Relaxed structures from a DFT study of these cases:
- C on Ga's site with added H near the interface of Si3N4 on the polar faces of GaN
- C on Ga's site near the interface of Si3N4 on the polar faces of GaN

They can include metastable forms and reference structures, such as a clean host or a free molecule. Learned potentials proposed many of the starting structures, and made any amorphous part.

A periodic cell (CGa74H21N146Si50, charge -1), relaxed in r2SCAN:
292
Lattice="11.4786 0 0 -0.4415 11.4701 0 -0.2932 -0.2245 23.9293" pbc="T T T"
H 7.286 10.321 0.024
N 10.147 1.22 0.462
N 0.012 6.625 0.55
N 9.171 4.399 0.697
N 6.977 1.96 0.798
N 3.815 2.705 0.849
N 6.103 4.97 0.77
N 10.517 9.623 0.801
N 4.284 11.087 0.781
N 1.656 0.416 0.867
N 0.739 3.564 0.856
N 3.02 5.776 0.885
N 8.273 7.341 0.912
N 5.237 8.068 0.882
N 2.133 8.85 0.869
N 7.412 10.402 1.02
Ga 8.722 2.489 1.272
Ga 0.384 1.674 1.394
Ga 5.673 3.16 1.424
Ga 4.721 6.256 1.431
Ga 1.745 7.023 1.415
Ga 10.098 7.827 1.357
Ga 0.804 10.172 1.442
Ga 9.227 10.957 1.365
Ga 6.517 0.266 1.456
Ga 3.345 0.889 1.476
Ga 2.562 4.082 1.491
Ga 10.933 4.883 1.458
Ga 7.821 5.55 1.47
Ga 3.898 9.331 1.491
Ga 6.974 8.606 1.551
N 8.786 2.481 3.284
N 10.044 7.821 3.299
N 9.217 10.902 3.344
N 6.517 0.189 3.403
N 3.439 0.931 3.422
N 0.336 1.74 3.369
N 5.624 3.239 3.376
N 2.542 3.997 3.429
N 10.947 4.858 3.387
N 7.84 5.516 3.37
N 4.778 6.307 3.393
N 1.634 7.084 3.398
N 6.968 8.608 3.44
N 3.894 9.363 3.4
N 0.758 10.1 3.413
Ga 1.647 0.426 4.037
Ga 10.077 1.206 4.023
Ga 6.994 1.985 3.972
Ga 3.869 2.721 4.046
Ga 0.771 3.519 4.033
Ga 9.184 4.258 3.995
Ga 6.071 5.016 4.03
Ga 2.984 5.809 4.016
Ga 2.116 8.863 4.031
Ga 7.434 10.404 4.016
Ga -0.135 6.659 4.11
Ga 8.299 7.311 4.074
Ga 5.211 8.077 4.064
Ga 10.484 9.55 4.061
Ga 4.327 11.15 4.064
N 6.998 1.976 5.939
N 9.192 4.243 5.939
N 8.191 7.27 5.924
N 2.197 8.903 5.949
N 1.649 0.416 6.002
N 10.09 1.138 5.985
N 3.857 2.728 5.994
N 0.753 3.561 5.987
N 6.051 4.985 5.963
N 2.972 5.82 5.973
N 5.189 8.093 5.989
N 7.432 10.393 5.961
N 4.341 11.176 6.007
N -0.169 6.82 6.104
N 10.513 9.399 6.06
Ga 7.845 5.549 6.525
Ga 7.009 8.572 6.536
Ga 6.562 0.197 6.6
Ga 3.412 0.946 6.632
Ga 0.363 1.727 6.636
Ga 8.767 2.455 6.586
Ga 5.643 3.218 6.595
Ga 2.546 4.037 6.611
Ga 10.906 4.893 6.605
Ga 4.762 6.296 6.587
Ga 1.693 7.176 6.641
Ga 3.919 9.384 6.614
Ga 9.21 10.78 6.628
Ga 0.807 10.023 6.692
C 10.96 8.152 6.914
N 10.277 7.945 8.253
N 8.776 2.485 8.541
N 7.896 5.545 8.475
N 4.811 6.286 8.542
N 7.011 8.633 8.494
N 6.566 0.195 8.567
N 3.464 0.976 8.593
N 0.4 1.739 8.614
N 5.678 3.232 8.55
N 2.589 4.021 8.572
N 11.004 4.815 8.552
N 1.785 7.094 8.575
N 3.921 9.366 8.561
N 9.238 10.887 8.585
N 0.873 10.188 8.654
Ga 8.421 7.37 8.906
Ga 9.216 4.3 9.107
Ga 6.153 5.022 9.135
Ga -0.001 6.624 9.1
Ga 5.265 8.078 9.122
Ga 10.101 1.216 9.189
Ga 7.007 1.978 9.185
Ga 3.913 2.757 9.219
Ga 0.84 3.528 9.234
Ga 3.051 5.797 9.205
Ga 2.171 8.87 9.243
Ga 7.457 10.384 9.173
Ga 4.337 11.147 9.176
Ga 1.732 0.473 9.307
Ga 10.603 9.683 9.259
N 8.415 7.397 10.906
N 9.224 4.337 11.035
N -0.04 6.656 11.026
N 10.086 1.243 11.134
N 6.173 4.996 11.093
N 5.274 8.046 11.067
N 7.451 10.393 11.146
N 4.298 11.101 11.118
N 7.013 1.961 11.159
N 3.921 2.769 11.183
N 0.845 3.539 11.24
N 3.032 5.804 11.155
N 2.179 8.842 11.199
N 1.748 0.453 11.307
N 10.586 9.747 11.3
Ga 10.979 4.885 11.623
Ga 7.916 5.653 11.643
Ga 7.046 8.568 11.644
Ga 6.503 0.151 11.709
Ga 8.794 2.566 11.685
Ga 4.827 6.253 11.696
Ga 10.113 7.907 11.707
Ga 3.969 9.285 11.748
Ga 5.701 3.236 11.77
Ga 1.698 7.058 11.803
Ga 9.148 10.997 11.844
Ga 3.529 0.98 11.864
Ga 0.363 1.729 11.861
Ga 2.62 4.06 11.923
Ga 0.957 10.115 12.007
H 0.198 1.544 13.398
N 6.11 -0.035 13.538
H 3.889 1.161 13.468
N 8.96 2.953 13.538
N 10.812 5.209 13.563
N 8.109 5.789 13.578
N 5.027 6.098 13.598
N 10.013 7.83 13.611
N 7.002 8.274 13.555
N 1.414 7.129 13.731
N 4.076 8.678 13.741
N 2.958 4.274 13.802
N 9.029 -0.004 13.929
N 5.589 3.144 13.859
H 0.004 4.544 13.977
Si 9.164 4.58 14.047
N 1.581 9.817 13.966
H 6.558 3.383 14.1
Si 8.416 7.423 14.124
H 4.285 9.615 14.122
Si 5.515 7.609 14.175
Si 4.566 4.647 14.35
Si -0.206 6.841 14.251
H 0.444 2.663 14.441
Si 5.562 1.309 14.532
Si 2.398 8.336 14.473
H 9.327 10.969 14.474
Si 6.963 11.175 14.613
Si 8.828 1.715 14.697
N 0.551 3.399 15.147
N 7.242 1.374 15.254
Si 2.176 3.9 15.264
Si 0.897 10.592 15.256
N 1.517 0.801 15.506
N 9.208 4.342 15.719
N 10.671 10.637 15.68
N 3.365 2.728 15.847
N 8.475 7.855 15.84
N 4.648 0.44 15.897
N 10.089 1.836 15.905
N 5.703 7.646 15.893
N 6.597 10.17 15.924
N -0.383 6.787 16.006
N 4.71 4.823 16.085
Si 10.607 3.461 16.158
N 2.81 8.034 16.165
Si -0.111 0.801 16.279
Si 3.018 1.166 16.279
H 9.048 5.13 16.332
N 1.953 5.248 16.397
Si 7.046 8.583 16.434
Si 9.807 7.579 16.889
Si 4.383 7.917 16.891
N 1.291 10.021 16.9
Si 5.271 10.856 16.911
Si 4.536 3.331 16.976
H 6.41 2.04 17.051
Si 0.499 5.747 17.148
Si 3.449 5.384 17.2
Si -0.363 10.193 17.301
N 4.254 9.565 17.528
N 11.063 4.203 17.605
Si 2.515 9.155 17.6
N 5.691 2.347 17.713
H 6.809 6.034 17.831
N 2.588 1.343 17.928
N 10.301 8.908 17.937
N -0.15 0.311 18.004
N 9.394 6.428 18.081
N 4.069 6.689 18.097
N 7.088 8.758 18.149
N 6.85 0.112 18.171
N 3.494 3.991 18.195
H 2.043 0.602 18.342
N 0.602 6.738 18.586
H 8.738 2.127 18.653
Si 7.924 5.981 18.79
Si 2.668 2.722 18.937
Si 7.368 10.352 18.879
Si 10.056 3.876 19.047
Si 5.907 1.267 19.15
N 9.639 2.195 19.12
N 8.349 4.417 19.335
N 2.106 8.838 19.336
Si 10.358 0.676 19.425
Si 10.563 6.501 19.369
N 8.975 10.662 19.503
Si 10.105 9.284 19.642
Si 6.499 8.117 19.718
Si 4.274 6.267 19.825
Si 1.6 7.257 19.945
N 4.97 -0.074 19.95
N 1.295 3.017 19.97
N 3.811 2.289 20.117
N 10.924 4.965 20.071
N 5.421 4.891 20.168
N 7.494 6.85 20.242
N 2.562 5.851 20.272
N 9.894 7.758 20.315
N 4.891 7.914 20.272
N 6.633 9.746 20.315
N 6.396 2.466 20.368
Si 7.11 4.031 20.443
N 2.134 0.312 20.511
Si 1.115 4.64 20.621
N -0.033 9.879 20.592
Si 1.713 10.055 20.583
Si 3.769 0.731 20.799
Si 4.889 3.357 20.761
Si 4.774 9.73 20.805
N 10.98 0.925 21.142
Si 1.12 1.588 21.064
H -0.394 10.69 21.113
Si 8.69 7.359 21.471
H 0.156 8.217 21.525
N 0.697 7.354 21.565
N 3.131 9.87 21.674
Si 7.251 10.085 21.919
N 8.355 0.274 22.154
N 7.353 4.293 22.181
N 0.761 4.815 22.328
N 8.198 8.737 22.311
N 4.502 3.625 22.416
N 9.539 6.013 22.362
N 5.52 10.141 22.402
H 7.559 0.808 22.524
N 4.067 0.932 22.475
Si 9.795 1.245 22.523
N 1.66 2.289 22.549
N 10.11 3.021 22.531
H 5.483 6.105 22.564
Si -0.171 6.227 22.665
Si 8.958 4.385 22.854
Si 5.771 4.71 22.956
Si 4.041 10.82 22.966
Si 3.413 2.395 23.06
Si 0.365 3.342 23.064
H 10.165 9.401 23.709
H 7.925 7.257 23.831
H 4.976 7.884 23.792
H 1.873 8.618 23.775

A periodic cell (CGa74H21N146Si50, net moment 1 μB), relaxed in r2SCAN:
292
Lattice="11.4786 0 0 -0.4415 11.4701 0 -0.2932 -0.2245 23.9293" pbc="T T T"
H 7.309 10.334 0.03
N 10.147 1.221 0.469
N 0.011 6.628 0.558
N 9.174 4.4 0.701
N 6.98 1.962 0.805
N 3.817 2.709 0.847
N 6.103 4.974 0.767
N 10.52 9.625 0.812
N 4.286 11.086 0.784
N 1.657 0.419 0.891
N 0.738 3.569 0.859
N 3.018 5.782 0.905
N 8.273 7.344 0.917
N 5.234 8.074 0.885
N 2.131 8.854 0.88
N 7.419 10.407 1.029
Ga 8.726 2.49 1.265
Ga 0.382 1.683 1.387
Ga 5.674 3.164 1.416
Ga 4.726 6.26 1.423
Ga 1.742 7.027 1.416
Ga 10.096 7.828 1.353
Ga 0.805 10.174 1.446
Ga 9.232 10.96 1.369
Ga 6.517 0.267 1.452
Ga 3.355 0.894 1.467
Ga 2.561 4.08 1.483
Ga 10.933 4.888 1.455
Ga 7.819 5.55 1.462
Ga 6.972 8.611 1.544
Ga 3.895 9.335 1.498
N 8.791 2.48 3.286
N 10.039 7.826 3.31
N 6.521 0.186 3.405
N 3.449 0.936 3.418
N 0.333 1.751 3.368
N 5.628 3.24 3.372
N 2.544 3.996 3.425
N 10.948 4.869 3.395
N 7.841 5.514 3.367
N 4.783 6.309 3.391
N 1.633 7.089 3.417
N 6.963 8.61 3.437
N 3.884 9.363 3.415
N 0.76 10.107 3.433
N 9.226 10.894 3.363
Ga 1.654 0.449 4.005
Ga 10.08 1.208 4.022
Ga 6.997 1.985 3.964
Ga 3.877 2.725 4.038
Ga 0.774 3.527 4.025
Ga 9.183 4.257 3.989
Ga 6.073 5.014 4.023
Ga 2.993 5.804 3.994
Ga 2.112 8.866 4.048
Ga 7.434 10.402 4.013
Ga -0.135 6.665 4.097
Ga 8.283 7.308 4.058
Ga 5.208 8.077 4.06
Ga 10.494 9.549 4.054
Ga 4.331 11.152 4.061
N 7.005 1.972 5.934
N 9.2 4.249 5.937
N 8.179 7.269 5.913
N 1.659 0.462 5.979
N 10.102 1.128 5.986
N 3.866 2.734 5.987
N 0.755 3.579 5.982
N 6.056 4.984 5.959
N 2.979 5.81 5.957
N 5.179 8.094 5.989
N 2.153 8.903 5.989
N 7.452 10.383 5.961
N 4.344 11.169 6.006
N -0.189 6.883 6.139
N 10.574 9.331 6.124
Ga 7.843 5.546 6.526
Ga 6.999 8.571 6.539
Ga 6.571 0.192 6.6
Ga 3.437 0.961 6.631
Ga 0.359 1.752 6.638
Ga 8.768 2.452 6.586
Ga 5.652 3.217 6.594
Ga 2.554 4.03 6.612
Ga 10.904 4.878 6.619
Ga 4.772 6.293 6.587
Ga 1.741 7.136 6.624
Ga 3.912 9.383 6.624
Ga 9.214 10.782 6.643
Ga 0.847 10.148 6.659
C 10.566 8.009 6.778
N 10.252 7.921 8.21
N 8.776 2.481 8.537
N 5.678 3.229 8.547
N 7.895 5.544 8.473
N 4.806 6.285 8.538
N 7.013 8.629 8.493
N 6.568 0.191 8.562
N 3.462 0.972 8.586
N 0.401 1.734 8.607
N 2.587 4.021 8.568
N 11.002 4.806 8.55
N 1.768 7.102 8.552
N 3.923 9.364 8.562
N 0.868 10.166 8.613
N 9.237 10.883 8.585
Ga 8.394 7.358 8.941
Ga 9.211 4.293 9.113
Ga 6.147 5.016 9.141
Ga -0.007 6.612 9.092
Ga 5.263 8.075 9.128
Ga 10.101 1.216 9.195
Ga 7.006 1.975 9.188
Ga 3.913 2.755 9.223
Ga 0.844 3.521 9.243
Ga 3.045 5.798 9.205
Ga 2.177 8.87 9.244
Ga 10.6 9.683 9.249
Ga 7.453 10.383 9.183
Ga 4.34 11.147 9.182
Ga 1.731 0.463 9.302
N 8.413 7.394 10.91
N 9.222 4.335 11.034
N -0.044 6.655 11.012
N 10.083 1.24 11.133
N 6.169 4.992 11.094
N 3.026 5.805 11.147
N 5.272 8.043 11.066
N 7.448 10.393 11.148
N 4.296 11.1 11.117
N 7.011 1.961 11.156
N 3.917 2.765 11.179
N 0.844 3.536 11.237
N 2.176 8.841 11.19
N 1.739 0.441 11.282
N 10.584 9.741 11.282
Ga 10.978 4.882 11.626
Ga 6.498 0.154 11.716
Ga 8.792 2.564 11.689
Ga 7.911 5.646 11.653
Ga 4.823 6.25 11.699
Ga 10.114 7.906 11.709
Ga 7.042 8.569 11.652
Ga 5.694 3.228 11.774
Ga 1.694 7.058 11.803
Ga 3.967 9.285 11.752
Ga 3.517 0.973 11.871
Ga 0.364 1.722 11.858
Ga 2.62 4.057 11.926
Ga 9.146 10.995 11.851
Ga 0.955 10.11 12.01
H 0.213 1.531 13.393
N 6.113 -0.015 13.545
H 3.806 1.132 13.456
N 8.964 2.951 13.538
N 10.814 5.209 13.56
N 8.111 5.787 13.579
N 5.029 6.097 13.596
N 10.013 7.829 13.607
N 7.003 8.273 13.554
N 1.414 7.129 13.725
N 4.076 8.68 13.736
N 2.96 4.276 13.8
N 9.037 -0.008 13.926
N 5.591 3.137 13.863
H 0.006 4.544 13.977
N 1.578 9.816 13.959
H 6.561 3.385 14.094
Si 9.167 4.579 14.05
Si 8.417 7.423 14.127
H 4.284 9.616 14.122
Si 5.515 7.608 14.178
Si -0.205 6.841 14.253
H 0.451 2.662 14.444
Si 4.567 4.647 14.355
Si 2.397 8.335 14.473
H 9.334 10.966 14.476
Si 5.598 1.321 14.564
Si 6.971 11.173 14.615
Si 8.843 1.715 14.7
N 0.555 3.403 15.143
N 7.263 1.373 15.268
Si 2.18 3.902 15.265
Si 0.899 10.593 15.253
N 1.523 0.801 15.505
N 9.213 4.34 15.72
N 10.674 10.64 15.677
N 3.37 2.732 15.847
N 8.477 7.855 15.839
N 4.66 0.45 15.9
N 10.1 1.837 15.904
N 5.705 7.647 15.892
N 6.6 10.169 15.923
N -0.381 6.788 16.004
N 4.713 4.826 16.087
Si 10.615 3.463 16.16
N 2.813 8.035 16.16
Si -0.102 0.801 16.282
Si 3.023 1.17 16.279
H 9.047 5.125 16.336
N 1.956 5.251 16.396
Si 7.048 8.582 16.437
Si 9.808 7.578 16.89
Si 4.384 7.918 16.891
N 1.292 10.018 16.895
Si 5.276 10.857 16.914
Si 4.539 3.334 16.981
H 6.423 2.052 17.066
Si 0.502 5.748 17.149
Si 3.45 5.386 17.202
Si -0.361 10.191 17.298
N 4.255 9.567 17.525
N 11.069 4.205 17.607
Si 2.516 9.156 17.6
N 5.695 2.352 17.721
H 6.81 6.034 17.834
N 2.592 1.345 17.927
N 10.302 8.908 17.936
N -0.145 0.309 18.004
N 9.396 6.427 18.081
N 4.069 6.692 18.097
N 6.852 0.111 18.173
N 3.495 3.994 18.198
N 7.09 8.757 18.151
H 2.047 0.602 18.34
N 0.604 6.74 18.587
H 8.741 2.128 18.656
Si 7.926 5.981 18.791
Si 2.67 2.723 18.939
Si 7.371 10.351 18.881
Si 10.06 3.876 19.049
N 9.643 2.196 19.12
Si 5.91 1.266 19.154
N 8.353 4.417 19.338
N 2.108 8.84 19.336
Si 10.361 0.675 19.422
Si 10.564 6.501 19.369
N 8.977 10.662 19.504
Si 10.107 9.284 19.642
Si 6.5 8.115 19.718
Si 4.275 6.268 19.825
Si 1.602 7.259 19.945
N 4.973 -0.075 19.955
N 1.298 3.017 19.974
N 3.813 2.289 20.12
N 10.926 4.966 20.075
N 5.424 4.892 20.172
N 7.497 6.85 20.245
N 2.563 5.852 20.275
N 9.896 7.759 20.317
N 4.893 7.914 20.273
N 6.636 9.745 20.317
N 6.398 2.465 20.373
Si 7.113 4.03 20.442
N 2.136 0.312 20.513
Si 1.119 4.643 20.622
N -0.031 9.878 20.594
Si 1.715 10.056 20.583
Si 3.771 0.731 20.8
Si 4.891 3.358 20.76
Si 4.776 9.727 20.806
N 10.981 0.925 21.143
Si 1.122 1.589 21.064
H -0.392 10.688 21.114
Si 8.691 7.36 21.472
H 0.157 8.22 21.526
N 0.699 7.357 21.569
N 3.132 9.868 21.678
Si 7.252 10.081 21.92
N 8.357 0.272 22.158
N 7.355 4.295 22.184
N 0.764 4.818 22.332
N 8.201 8.736 22.32
N 4.502 3.628 22.417
N 9.541 6.015 22.368
N 5.523 10.138 22.408
H 7.557 0.812 22.508
N 4.067 0.931 22.479
Si 9.796 1.244 22.514
N 10.11 3.02 22.536
N 1.658 2.287 22.555
H 5.484 6.112 22.565
Si -0.17 6.229 22.661
Si 8.96 4.386 22.852
Si 5.772 4.715 22.948
Si 4.043 10.818 22.964
Si 3.415 2.397 23.055
Si 0.365 3.344 23.061
H 10.169 9.405 23.72
H 7.93 7.264 23.835
H 4.968 7.899 23.794
H 1.869 8.624 23.786

A periodic cell (CGa74H21N146Si50, net moment 1 μB), relaxed in r2SCAN:
292
Lattice="11.4786 0 0 -0.4415 11.4701 0 -0.2932 -0.2245 23.9293" pbc="T T T"
H 7.343 10.226 0.06
N 10.172 1.209 0.466
N 0.053 6.611 0.544
N 9.191 4.394 0.7
N 7.007 1.95 0.808
N 0.783 3.546 0.839
N 6.161 4.968 0.786
N 10.553 9.613 0.814
N 4.313 11.076 0.788
N 1.695 0.399 0.874
N 3.854 2.693 0.85
N 3.087 5.757 0.852
N 5.3 8.07 0.93
N 2.181 8.847 0.854
N 8.328 7.345 0.953
N 7.447 10.377 1.054
Ga 8.753 2.483 1.263
Ga 6.545 0.251 1.442
Ga 0.418 1.661 1.371
Ga 5.708 3.159 1.422
Ga 10.969 4.852 1.422
Ga 4.774 6.247 1.426
Ga 1.811 7.008 1.363
Ga 10.165 7.811 1.365
Ga 0.845 10.155 1.436
Ga 9.261 10.948 1.369
Ga 3.382 0.883 1.472
Ga 2.602 4.073 1.47
Ga 7.872 5.558 1.499
Ga 3.936 9.323 1.505
Ga 7.033 8.589 1.625
N 0.367 1.711 3.346
N 8.81 2.483 3.28
N 10.988 4.79 3.326
N 1.733 7.067 3.332
N 10.158 7.795 3.32
N 6.54 0.183 3.403
N 3.471 0.927 3.425
N 5.673 3.26 3.385
N 2.588 3.984 3.409
N 7.918 5.571 3.436
N 4.845 6.303 3.392
N 3.928 9.348 3.425
N 0.79 10.081 3.426
N 9.247 10.89 3.364
N 7.052 8.582 3.536
Ga 1.676 0.414 4.012
Ga 10.107 1.215 4.006
Ga 7.024 1.985 3.964
Ga 3.914 2.719 4.036
Ga 0.822 3.482 4.004
Ga 9.243 4.251 3.989
Ga 6.138 5.033 4.04
Ga 3.051 5.787 3.991
Ga 2.136 8.825 4.029
Ga 7.457 10.425 4.033
Ga 0.005 6.544 4.061
Ga 8.456 7.35 4.101
Ga 5.249 8.065 4.072
Ga 10.518 9.543 4.053
Ga 4.35 11.143 4.064
N 7.011 1.996 5.934
N 9.246 4.265 5.936
N 3.101 5.77 5.947
N 0.078 6.433 5.916
N 1.639 0.352 5.986
N 10.093 1.196 5.967
N 3.922 2.718 5.986
N 0.844 3.424 5.954
N 6.209 5.08 5.982
N 5.248 8.095 6.004
N 2.135 8.838 5.972
N 7.419 10.45 5.978
N 4.33 11.149 6.006
N 8.585 7.554 6.13
N 10.346 9.39 6.118
Ga 6.528 0.236 6.612
Ga 3.417 0.935 6.622
Ga 0.383 1.685 6.637
Ga 8.768 2.494 6.588
Ga 5.696 3.267 6.591
Ga 2.59 4.006 6.588
Ga 11.035 4.767 6.555
Ga 8.001 5.599 6.59
Ga 4.823 6.295 6.611
Ga 1.724 7.027 6.557
Ga 6.991 8.682 6.608
Ga 3.886 9.36 6.616
Ga 9.164 10.916 6.642
Ga 0.761 10.023 6.653
C 9.758 8.2 6.767
N 9.989 7.986 8.205
N 8.743 2.51 8.539
N 5.657 3.253 8.541
N 2.57 4.02 8.55
N 10.981 4.781 8.518
N 7.88 5.586 8.507
N 1.716 7.095 8.509
N 6.953 8.663 8.537
N 6.518 0.217 8.571
N 3.42 0.968 8.577
N 0.375 1.725 8.607
N 4.782 6.298 8.555
N 3.869 9.367 8.554
N 0.784 10.132 8.605
N 9.171 10.944 8.585
Ga -0.097 6.633 8.955
Ga 9.203 4.31 9.117
Ga 8.297 7.389 9.073
Ga 5.202 8.093 9.149
Ga 10.071 1.253 9.205
Ga 6.978 1.997 9.192
Ga 3.885 2.755 9.21
Ga 0.827 3.522 9.229
Ga 6.12 5.03 9.155
Ga 2.996 5.802 9.186
Ga 2.117 8.852 9.218
Ga 10.496 9.707 9.244
Ga 7.407 10.426 9.208
Ga 4.294 11.15 9.183
Ga 1.686 0.439 9.286
N -0.107 6.687 10.93
N 9.182 4.353 11.037
N 8.342 7.403 10.988
N 10.049 1.259 11.14
N 6.128 5.001 11.104
N 2.983 5.816 11.133
N 5.228 8.058 11.08
N 4.259 11.106 11.117
N 6.979 1.976 11.158
N 3.883 2.769 11.167
N 0.813 3.551 11.227
N 2.132 8.849 11.171
N 7.407 10.413 11.166
N 1.698 0.441 11.264
N 10.53 9.755 11.28
Ga 10.947 4.912 11.589
Ga 6.455 0.174 11.721
Ga 8.76 2.581 11.694
Ga 7.863 5.643 11.689
Ga 4.775 6.262 11.701
Ga 10.077 7.917 11.707
Ga 6.985 8.6 11.689
Ga 0.337 1.735 11.849
Ga 5.653 3.233 11.773
Ga 1.635 7.068 11.762
Ga 3.916 9.295 11.753
Ga 3.471 0.978 11.867
Ga 2.589 4.068 11.918
Ga 9.109 11.016 11.863
Ga 0.911 10.116 11.995
H 3.734 1.127 13.444
H 0.207 1.538 13.387
N 8.94 2.959 13.543
N 10.792 5.219 13.538
N 6.092 0.005 13.551
N 8.081 5.789 13.605
N 5.003 6.107 13.596
N 9.989 7.833 13.606
N 6.976 8.286 13.577
N 1.386 7.133 13.7
N 4.049 8.687 13.737
N 2.948 4.277 13.792
N 9.019 0 13.929
N 5.573 3.139 13.863
H -0.009 4.553 13.94
N 1.55 9.817 13.95
H 6.546 3.388 14.081
Si 9.152 4.585 14.053
Si 8.395 7.429 14.134
H 4.25 9.622 14.126
Si -0.226 6.846 14.244
Si 5.488 7.615 14.185
H 0.438 2.671 14.432
Si 4.551 4.652 14.352
Si 2.37 8.335 14.462
H 9.317 10.972 14.478
Si 5.594 1.336 14.581
Si 6.953 11.179 14.617
Si 8.831 1.722 14.705
N 0.543 3.413 15.13
Si 0.884 10.599 15.248
N 7.253 1.379 15.279
Si 2.169 3.905 15.258
N 1.512 0.806 15.506
N 9.211 4.348 15.721
N 10.659 10.647 15.676
N 3.36 2.735 15.844
N 8.465 7.86 15.844
N 4.651 0.457 15.904
N 10.092 1.844 15.903
N 5.689 7.649 15.896
N 6.585 10.172 15.922
N -0.391 6.791 15.998
N 4.705 4.827 16.084
Si 10.611 3.469 16.155
N 2.795 8.037 16.153
Si -0.112 0.807 16.282
Si 3.013 1.174 16.278
H 9.045 5.132 16.338
N 1.949 5.252 16.391
Si 7.034 8.586 16.438
Si 9.801 7.583 16.889
Si 4.367 7.92 16.889
N 1.28 10.023 16.889
Si 5.265 10.859 16.917
Si 4.533 3.335 16.978
H 6.421 2.057 17.067
Si 0.496 5.752 17.142
Si 3.442 5.386 17.2
Si -0.372 10.196 17.296
N 4.24 9.569 17.52
N 11.068 4.207 17.602
Si 2.502 9.159 17.594
N 5.691 2.355 17.72
H 6.807 6.039 17.837
N 2.594 1.344 17.929
N 10.297 8.911 17.936
N -0.15 0.314 18.003
N 9.394 6.431 18.081
N 4.059 6.693 18.095
N 6.851 0.112 18.172
N 3.492 3.994 18.196
N 7.084 8.761 18.151
H 2.051 0.601 18.343
N 0.601 6.743 18.58
H 8.74 2.13 18.665
Si 7.926 5.983 18.792
Si 2.673 2.721 18.94
Si 7.37 10.353 18.883
Si 10.062 3.878 19.045
N 9.644 2.198 19.125
Si 5.913 1.267 19.153
N 8.355 4.418 19.332
N 2.106 8.84 19.331
Si 10.363 0.677 19.424
Si 10.565 6.504 19.367
N 8.978 10.664 19.507
Si 10.109 9.287 19.643
Si 6.504 8.116 19.719
Si 4.276 6.267 19.822
Si 1.603 7.258 19.937
N 4.979 -0.075 19.954
N 1.297 3.014 19.966
N 3.814 2.293 20.129
N 10.929 4.968 20.07
N 5.427 4.892 20.171
N 7.5 6.851 20.247
N 2.563 5.849 20.266
N 9.897 7.761 20.318
N 4.895 7.913 20.269
N 6.643 9.743 20.321
N 6.404 2.465 20.37
Si 7.119 4.029 20.44
N 2.146 0.307 20.509
Si 1.123 4.641 20.611
N -0.027 9.878 20.594
Si 1.72 10.052 20.582
Si 3.779 0.729 20.801
Si 4.9 3.359 20.765
Si 4.781 9.724 20.807
N 10.991 0.924 21.142
Si 1.134 1.585 21.058
H -0.387 10.689 21.114
Si 8.695 7.359 21.477
H 0.162 8.216 21.521
N 0.705 7.354 21.559
N 3.138 9.862 21.678
Si 7.257 10.081 21.926
N 8.367 0.269 22.165
N 7.372 4.289 22.18
N 0.776 4.812 22.32
N 8.202 8.731 22.331
N 4.532 3.62 22.429
N 9.552 6.014 22.37
N 5.53 10.129 22.41
H 7.569 0.808 22.525
N 4.083 0.922 22.478
Si 9.809 1.24 22.515
N 1.685 2.282 22.543
N 10.126 3.016 22.538
H 5.504 6.104 22.585
Si -0.156 6.223 22.652
Si 8.975 4.383 22.85
Si 0.392 3.335 23.049
Si 5.803 4.707 22.963
Si 4.053 10.809 22.965
Si 3.441 2.388 23.058
H 10.195 9.389 23.722
H 5.072 7.912 23.841
H 1.931 8.65 23.76
H 7.966 7.279 23.873
